formula & case & method & remark & result \\
\hline
a free-standing (100) film of 6 cation layers cut from monoclinic (P21/c) HfO2 & at -3% biaxial strain, bare & PBEsol on r²SCAN+rVV10 geometries & not checked against measurements & E$_{surf}$ (mean of both faces, relative to the equally strained crystal) 1.91 J/m^2; energy relative to the unstrained bulk monoclinic (P21/c) phase 588.6 meV per cation; bulk energy difference ΔE (equally strained parent crystal minus unstrained monoclinic P21/c) 81.2 meV per cation; magnitude of the vacuum potential step across the slab 0.00 eV \\
freestanding (010)-oriented monoclinic Hf$_{0.5}$Zr$_{0.5}$O$_{2}$ (P21/c) thin film with a thickness of 6 cation layers & alternating Hf/Zr planes, (2×1) surface cell, no adsorbates & HSE06 on r²SCAN+rVV10 geometries & not checked against measurements & E$_{surf}$ (mean of both faces) 1.35 J/m^2; energy measured from that of the bulk P21/c monoclinic structure 374.4 meV per cation; magnitude of the vacuum potential step across the slab 0.02 eV \\
freestanding (011)-oriented monoclinic ZrO$_{2}$ (P21/c) thin film with a thickness of 8 cation layers & surface peroxide formed by adding 3 O to each face of the 38 Å² cell & PBEsol on r²SCAN+rVV10 geometries & not checked against measurements & E$_{surf}$ (mean of both faces, relative to the crystal and free O2 at 0 K) 1.89 J/m^2; ΔE vs. bulk m-phase (P21/c) and free O$_{2}$ at 0 K 558.9 meV per cation; reaction energy per O added to the bare film as a peroxide from O$_{2}$ (negative if favourable) 0.314 eV; magnitude of the vacuum potential step across the slab 0.01 eV \\